Calculated properties

α-cristobalite SiO2(101) with 4.9 single silanols per nm², after replacing 3.7 OH per nm² by F, removal of one surface atom as SiF4(g), 1.63 nm² cell by rev-vdW-DF2//r2SCAN+rVV10 (remark: not checked against measurements; an upper bound) → removal energy at the easiest site found, with any ligands taken from the surface 11.00 eV
a-In₂O₃, O atom (bonded to 3 In; 2.63 Å from the defect) at an O vacancy (charge +2; the missing O was bonded to 4 In; nearest metals In at 2.2 Å, In at 2.3 Å, In at 2.3 Å, In at 2.7 Å and In at 3.6 Å) by LAK on r2SCAN geometries (remark: such values missed their lab check; a learned potential made the glass; includes a lasting rearrangement of the glass) → C_Q (e²qQ/h) of ¹⁷O 4.60 MHz
F-covered GaN(101̄0) at a coverage of 18.3 F atoms/nm², starting from the clean surface, reaction HF(g) → F(surface) + 1/2 H2(g), 0.99 nm² surface cell by RPBE//r2SCAN+rVV10 (remark: not checked against measurements; a rebuilt layer, which a real surface needn't reach) → average reaction energy from zero to this coverage -0.14 eV
pristine (100) surface of TiN, reaction [C6H6N]* + Ru(PhEt)(Et-chd) → [C6H6N]Ru(PhEt)* + Et-chd (Ru(PhEt)(Et-chd) = (1-ethyl-1,4-cyclohexadiene)(ethylbenzene)ruthenium) at a full inhibitor layer of aniline (bound by aniline → C6H6N* + ½ H2; 4.5 per nm²), surface cell area 1.78 nm², p = 10 Pa by transition-state theory on optB88-vdW//r2SCAN+rVV10 (remark: not checked against measurements; from a constrained structure, not a true saddle; its electronic state is in doubt; with estimated vibrations) → log10 of the rate constant from the adsorbed state in s⁻¹ at 250 °C -46.7